Calculated properties

thermal ALD of CuAl2 on Al-terminated θ-CuAl2(001) from [CuI]3, then Al(CH3)3, then H2 (doses: 10 Pa for 2 s then 100 Pa for 10 s then 100 Pa for 10 s, with 5 s purges) was studied in a mean-field microkinetic model on rev-vdW-DF2 (worse than guessing on published processes) (remark: this model missed its lab check; growth may be false or begin too cold, as the functionals may put it too far downhill; growth from the precursor alone may be false; saturation is unsure, as dense layers rebuild the surface; unlimited, CVD-like growth from an endless supply of gas, off the film's composition, with solid C favoured; not yet steady), where its net Al deposition per ALD cycle at 300 °C equals 0.75 atoms/nm² and its net Cu deposition per ALD cycle at 300 °C equals 2.0 atoms/nm².
thermal ALD of ZrAl3 on Al-terminated D023-ZrAl3(110) from ZrI4, then Al(N(CH3)2)3, then H2 (doses: 10 Pa for 2 s then 100 Pa for 10 s then 100 Pa for 10 s, with 5 s purges) was studied in a mean-field microkinetic model on optB88-vdW//rev-vdW-DF2 (worse than guessing on published processes) (remark: this model missed its lab check; saturation is unsure, as dense layers rebuild the surface; no growth of ZrAl3, with solid ZrN favoured; that may be false, as this functional puts deposition too far uphill), where its net Al deposition per ALD cycle at 100 °C equals -0.0077 atoms/nm² and its net Zr deposition per ALD cycle at 100 °C equals 0.0074 atoms/nm².
thermal ALD of Ni2Al3 on Al-terminated Ni2Al3(10-11) from NiCp2, then Al(N(CH3)2)3, then H2 (doses: 10 Pa for 2 s then 100 Pa for 10 s then 100 Pa for 10 s, with 5 s purges) was studied in a mean-field microkinetic model on r²SCAN+rVV10//rev-vdW-DF2 (worse than guessing on published processes) (remark: this model missed its lab check; the model has no sink for the precursor's carbon, so any that stays limits growth; saturation is unsure, as dense layers rebuild the surface; no growth of Ni2Al3, with solid C favoured; that may be false, as this functional puts deposition too far uphill; not yet steady), where its net Al deposition per ALD cycle at 300 °C equals 0.047 atoms/nm² and its net Ni deposition per ALD cycle at 300 °C equals 0.00 atoms/nm².
Within a mean-field microkinetic model on optB88-vdW//rev-vdW-DF2 (worse than guessing on published processes), thermal ALD of Al3Ta on Al-terminated Al3Ta(110) from Ta((CH3)3CN)(N(CH3)2)3, then Al(CH3CH(CH2)CH3)3 (doses: 10 Pa for 2 s then 100 Pa for 10 s, with 5 s purges) (remark: this model missed its lab check; growth from the precursor alone may be false; the model has no sink for the precursor's carbon, so any that stays limits growth; saturation is unsure, as dense layers rebuild the surface; the cycles deposit an excess of the co-reactant's metal, with solid AlN favoured; the co-reactant alone keeps depositing its own metal; not yet steady) is found to have a net Al deposition per ALD cycle at 200 °C of 330 atoms/nm².